[TASK] Zn replacing Si near the interface of an amorphous SiO2 layer on amorphous InGaZnO4, 5.7 Å from interface 2 in a-SiO2, coordinated by 4 O (remark: one site in one model; a metastable level in HSE06; involves a charge at which the stack's own anions bond to each other; the same calculation in HSE06 missed its lab check): E(0/-1) − EV, with EV of amorphous InGaZnO4 = 0.71 eV
[HISS] N replacing O near the interface of an amorphous Al2O3 layer on amorphous InGaZnO4, 2.5 Å deep in a-InGaZnO4, measured from interface 1 (remark: one site in one model; the glass itself may hold the carrier; includes a wider rearrangement of the stack; the same calculation in HSE06 missed its lab check): E(+5/-1) − EV, with EV of amorphous InGaZnO4 = 2.68 eV